Simulation summary

Calculations on PdPtTe2 in P-3m1 (at 1 GPa) with PBE yield a D(E) averaged from about 0.2 eV below to about 0.2 eV above E_F of 0.516 states/eV per atom. With PBEsol, we obtain for ordered PdGe0.5Si0.5 in P21, #4 (+1.6% biaxial strain in the (001) plane, other dimensions held) a D(E) averaged from about 0.2 eV below to about 0.2 eV above E_F of 0.307 states/eV per atom, a total energy per atom referenced to zero strain of 8.174 meV/atom and a mean in-plane stress σ_∥ (positive = tensile) of 5.324 GPa. With PW91, we obtain for TaSi3C2Ge2 in Pm, #6 a D(E) averaged from about 0.2 eV below to about 0.2 eV above E_F of 0.173 states/eV per atom. Calculations on CsCuI3 in P63/mmc, #194 (on the lattice of CsMnI3) with LDA yield a D(E) averaged from about 0.2 eV below to about 0.2 eV above E_F of 1.172 states/eV per atom and a max. atomic spin moment m_s of 0.000 Bohr magnetons. Calculations on PdAgCu2 in P4/mmm (-1.5% biaxial strain in the (001) plane) with PBEsol yield a D(E) averaged from about 0.2 eV below to about 0.2 eV above E_F of 0.305 states/eV per atom, an avg. Fermi velocity v_F of 7.911 10⁵ m/s, a total energy per atom referenced to zero strain of 1.736 meV/atom and a mean in-plane stress σ_∥ (positive = tensile) of -1.330 GPa. Calculations on CsN2 in I4/mmm, #139 with PBEsol yield a D(E) averaged from about 0.2 eV below to about 0.2 eV above E_F of 0.626 states/eV per atom and an avg. Fermi velocity v_F of 3.823 10⁵ m/s. Calculations on Co2PdNi3 in P3m1, #156 with PBEsol yield a D(E) averaged from about 0.2 eV below to about 0.2 eV above E_F of 1.225 states/eV per atom, a spin polarization ratio near the Fermi energy of -72.64 % and a max. atomic spin moment m_s of 1.764 Bohr magnetons. With PBE+D3(BJ), we obtain for strontium subnitride in R-3m, #166 (on the lattice of Ba2N) a D(E) averaged from about 0.2 eV below to about 0.2 eV above E_F of 0.319 states/eV per atom and an avg. Fermi velocity v_F of 4.824 10⁵ m/s. Calculations on TiMoIr3Co3 in P-4m2, #115 (+2% biaxial strain in the (001) plane) with PW91 yield a D(E) averaged from about 0.2 eV below to about 0.2 eV above E_F of 0.717 states/eV per atom. Calculations on Fe2CoNiB2 in Fmm2 (+2.25% biaxial strain in the (001) plane) with SCAN yield a D(E) averaged from about 0.2 eV below to about 0.2 eV above E_F of 0.544 states/eV per atom, a spin polarization ratio near the Fermi energy of -52.81 % and a max. atomic spin moment m_s of 2.295 Bohr magnetons. With PBEsol, we obtain for HfTiGe2Si2 in C2, #5 a D(E) averaged from about 0.2 eV below to about 0.2 eV above E_F of 0.339 states/eV per atom. With PBE, we obtain for ZrMo2Cr in P2/m, #10 a D(E) averaged from about 0.2 eV below to about 0.2 eV above E_F of 0.859 states/eV per atom, an avg. Fermi velocity v_F of 4.465 10⁵ m/s, a VRH shear modulus G of 62.40 GPa, an isotropic Young's modulus in the Voigt–Reuss–Hill (VRH) scheme of 169.0 GPa, a ν_VRH of 0.354 and an isotropic aggregate V_P of 5.671 km s⁻¹.